Simulation summary

BaCuFSe (#129) | r2SCAN meta-GGA | net spin moment: 0.00 μB/atom
CSbTh2 (#166) | r2SCAN+rVV10 | calculated E_gap: 0.00 eV